Computed values

monoclinic AlGaNa<sub>2</sub>O<sub>4</sub> (Pc), neutral Ga vacancy, 32 atoms per supercell
functional: PBEsol+D3
net spin moment of the cell: 3 μB
largest spin moment on one atom: 0.687 μB

KCNS (Pbcm), (010) surface, 9.9 Å film
functional: GGA-PBEsol
surface energy: 0.18 J/m2

monoclinic Al<sub>5</sub>IrNi<sub>2</sub>Pt<sub>2</sub> (Cm)
functional: MACE-MPA-0 (machine-learned potential)
shear modulus (Hill average): 64.94 GPa
Young's modulus (Hill average): 170.6 GPa
highest zone-centre vibration of the computed cell: 361.4 cm⁻¹
Poisson's ratio (Hill average): 0.314
longitudinal speed of sound in a polycrystal: 5.058 km/s
transverse speed of sound in a polycrystal: 2.636 km/s

HfOS (P213), (001) surface, 11.3 Å film
functional: r²SCAN+rVV10
ionization potential: 5.29 eV

VNbS4 (Cmmm), (010) surface, 8.3 Å film
functional: PET-OMat-S (machine-learned potential)
surface energy: 0.16 J/m2

trigonal CoFePt (P3m1), (11-20) facet, 4.0-Å-thick slab
functional: GGA-PBEsol
surface energy: 2.39 J/m2

cubic potassium hexafluorobismuthate (Ia-3), neutral K vacancy, 32 atoms per supercell
functional: PBE+D3(BJ)
calculated widest gap near the Fermi level: 2.972 eV
calculated gap between filled and empty levels: 0.000 eV

Zr2Ag (I4/mmm), (001) surface, 6.0 Å film
functional: EAM (force field)
surface energy: 1.95 J/m2

orthorhombic CCrNW (Pmm2), vanadium substitutional on Cr, 25% V doping
functional: LDA
density of states within about 0.4 eV of the Fermi level: 0.360 states/eV per atom

perovskite potassium nickel trifluoride (Pm-3m)
functional: r²SCAN
largest spin moment on one atom: 1.702 μB
experimental value: ordered moment = 2.2 μB (perovskite, for Ni)

orthorhombic ordered Hf<sub>0.5</sub>Ti<sub>0.5</sub>O<sub>2</sub> (P2<sub>1</sub>2<sub>1</sub>2), (010) facet, 10.1-Å-thick slab
functional: LDA
remark: doubtful: it includes the strain energy of another functional's geometry
surface energy: 1.51 J/m2

rhombohedral AlN<sub>4</sub>Sc<sub>2</sub>Y (R3m)
functional: LDA
remark: doubtful: it includes the strain energy of another functional's geometry
formation energy: -2.02 eV/atom

SnPt2S3Se3 (Cm)
functional: PBE+D3(BJ)
volume: 20.6 Å³/atom

cubic Ag<sub>3</sub>Pt (Pm-3m), (111) facet, 4.6-Å-thick slab
functional: r²SCAN
calculated band gap: 0.00 eV

monoclinic antimony sulfoiodide (P2<sub>1</sub>/m)
functional: PBE+D3(BJ)
remark: doubtful: it includes the strain energy of another functional's geometry
formation energy: -0.52 eV/atom
experimental value: SbSI (phase not stated): formation enthalpy = -25.4 kcal/mol (vapour pressure measurement)

BaSrF2I2 (P21/m)
functional: GGA-PBEsol
shortest distance between two atoms: 2.376 Å

tetragonal Ru<sub>2</sub>Si<sub>2</sub>Y (I4/mmm), (100) facet, 4.1-Å-thick slab
functional: GGA-PBE
remark: doubtful: it includes the strain energy of another functional's geometry
surface energy: 2.18 J/m2

Cd₆SeSTe₄ (Cm)
functional: LDA
electron effective mass: 0.05 m_e

trigonal ordered In<sub>0.5</sub>Al<sub>0.5</sub>N (P3m1), C substitutional on N (next to 1 Al and 3 In), 5.56% C doping
functional: GGA-PBEsol
remark: doubtful: the moment doesn't fit the electron count, so bands are partly filled on this k-mesh
net spin moment of the cell: 0.778 μB
largest spin moment on one atom: 0.205 μB

monoclinic ordered Sn<sub>0.75</sub>Ge<sub>0.25</sub>O (P2<sub>1</sub>), nanosheet, layer count 2
functional: LDA
remark: doubtful
electron affinity: 3.17 eV

orthorhombic AgAu<sub>2</sub> (Immm), (010) facet, 10.2-Å-thick slab
functional: WC
remark: doubtful: it includes the strain energy of another functional's geometry
surface energy: 1.33 J/m2

monoclinic CaI<sub>6</sub>Mg<sub>2</sub> (C2/m), nanosheet, 1L
functional: PBE+D3
electron affinity: 2.77 eV

monoclinic ordered Mg<sub>0.2</sub>Zn<sub>0.8</sub>O (Cm), neutral H at an interstitial site, 30-atom simulation cell, with respect to the elemental phases
functional: r²SCAN
formation energy: 1.70 eV

hexagonal Ca<sub>3</sub>S<sub>2</sub>Se (P-6m2), (11-20) facet, 4.0-Å-thick slab
functional: HSE06@PBE
ionization potential: 5.90 eV

monoclinic C<sub>3</sub>GeO<sub>8</sub> (C2), Ga substitutional on C (site 2 of 2), 1/6 substitution
functional: LDA
remark: doubtful: it includes the strain energy of another functional's geometry
substitution energy: -0.75 eV

monoclinic C<sub>2</sub>GeSi<sub>4</sub>Sn (Pm)
functional: r²SCAN
calculated widest gap near the Fermi level: 0.415 eV
calculated gap between filled and empty levels: 0.415 eV

monoclinic MoW<sub>6</sub> (C2/m)
functional: GGA-PBE
remark: doubtful: it includes the strain energy of another functional's geometry
formation energy: 0.01 eV/atom

RbO3Cl (R3m), Sr substituting for Rb, 25% Sr
functional: MS2
calculated widest gap near the Fermi level: 4.294 eV
calculated gap between filled and empty levels: 0.367 eV

trigonal cobalt chloride (P-3m1), nanosheet, layer count 2
functional: revPBE
magnetic moment: 1.00 μB/atom

Ru2Ni (P-3m1)
functional: SCAN
density of states within about 0.4 eV of the Fermi level: 1.225 states/eV per atom

orthorhombic tridymite (silica) (C222<sub>1</sub>), (110) facet, 4.4-Å-thick slab
functional: GGA-PBE
electron affinity: 2.97 eV
experimental value: SiO2 (amorphous): electron affinity = 0.9 eV (298 K)

Al3BP4 (Cm), (010) surface, 3.7 Å film
functional: PBE0@PBE
calculated smallest direct gap: 3.411 eV